Calculated properties

SnZrSe3Te (P3m1)
functional: rVV10
calculated electronic band gap: 0.00 eV

BaCa3O4 (Pm-3m)
functional: DD-PBE0
calculated electronic band gap: 4.80 eV

InBiO4 (Cmcm)
functional: DD-PBE0
calculated electronic band gap: 1.83 eV

Tl3TeBr (C2/m)
functional: HSEsol
calculated electronic band gap: 0.95 eV

Mg4GeSe5 (I4/m), ε_biax = +1% in the (001) plane
functional: hybrid DFT (HSE06)
calculated electronic band gap: 1.52 eV

In3AlP3As (Pmm2)
functional: DD-RSH-CAM
calculated electronic band gap: 1.58 eV

AuHSe (Aem2)
functional: r2SCAN+D3(BJ)
calculated electronic band gap: 0.86 eV

La2AlCd (Cmmm)
functional: DFT (PBEsol)
calculated electronic band gap: 0.00 eV